DFT results

crystal; symmetry; system; method; remark; result
Nb₃Al₂C; P4₁32; phosphorus at the carbon position, 1 in 4; optB88-vdW; -; calculated energy gap between occupied and unoccupied states 0.000 eV
scheelite-type scandium orthovanadate; -; selenium at the vanadium position, 1 in 8; DD-RSH-CAM; -; "calculated energy gap between occupied and unoccupied states 3.845 eV; total spin moment per cell 1 μ_B; highest spin moment of any atom 0.840 μ_B"
molybdenum(IV) oxide; Fm3̄m; phosphorus at the oxygen position, 1 in 32; vdW-DF2; -; calculated energy gap between occupied and unoccupied states 0.000 eV
SnGe₉Si₂; P4̄m2; neutral germanium antisite on the tin site, 48-atom cell; DFT (LDA); -; calculated energy gap between occupied and unoccupied states 0.034 eV
LiCa2NTe; P4/mmm; Pb substituting for Li, 1 in 6; DFT-r2SCAN; -; calculated energy gap between occupied and unoccupied states 0.000 eV
Mg2IrInO6; R3; Fe substituting for Ir, 1 in 4; DFT-PBEsol; "not the ground state; doubtful: the cell isn't fully relaxed"; calculated energy gap between occupied and unoccupied states 0.000 eV
MgCd₂ZnSe₄; Pm; neutral zinc-site vacancy, 32-atom cell; DFT-HSE06; -; calculated energy gap between occupied and unoccupied states 0.000 eV
In3AlAs2Sb2; C2; -; PBEsol+D3(BJ); -; calculated energy gap between occupied and unoccupied states 0.051 eV
Mg₇ZnO₈; Pmmm; neutral magnesium-site vacancy (site 2 of 4), 32-atom cell; DD-r2SCANH; -; "calculated energy gap between occupied and unoccupied states 0.000 eV; total spin moment per cell 2 μ_B; highest spin moment of any atom 0.394 μ_B"
Cs₂Li₃GaO₄; Ibam; manganese at the lithium position (site 2 of 2), 1 in 12; DFT-HSE06; -; "calculated energy gap between occupied and unoccupied states 0.203 eV; total spin moment per cell 4 μ_B; highest spin moment of any atom 4.097 μ_B"
Ba₂CN₂I₂; C2/m; neutral iodine antisite on the carbon site, 28-atom cell; DD-r2SCANH; -; "calculated energy gap between occupied and unoccupied states 3.004 eV; total spin moment per cell 1 μ_B; highest spin moment of any atom 0.333 μ_B"
CsNaPbF₆; P312; neutral interstitial hydrogen atom, 27-atom cell; DD-r2SCANH; -; "calculated energy gap between occupied and unoccupied states 4.800 eV; total spin moment per cell 1 μ_B; highest spin moment of any atom 0.230 μ_B"